DFT results

Q: What does an optimally tuned hybrid with spin-orbit coupling give for orthorhombic Sc2Mo3O12?
A: The theoretical energy gap is 6.3 eV.

Q: What does r²SCAN+rVV10 give for CsSc2Br6 (C2/m)?
A: The theoretical energy gap is 0.8 eV.

Q: What does HSE give for MnZr24W7N48 (Cm)?
A: The theoretical energy gap is 1.4 eV.

Q: What does HSE give for Zn2Mn2Nb2O9 (P-3c1)?
A: The theoretical energy gap is 3.0 eV.